{"compound": "ordered CuI0.5Br0.5", "space_group": "I-42d, #122", "method": "r2SCAN+rVV10", "cell volume per atom [Å³/atom]": 24.4}